Calculated properties

According to r²SCAN, Rh3VZn2 (Cmmm) has an absorption of a small sphere in water (400 to 700 nm) of 7.5 μm²/μm³ and an absorption of a small sphere in water (700 to 1350 nm) of 3.1 μm²/μm³. At the r²SCAN level, AgCuPd (C2/m) shows a mean Bader basin volume (Pd) of 16.3 Å³, a mean Bader basin volume (Cu) of 11.9 Å³ and a mean Bader basin volume (Ag) of 15.6 Å³.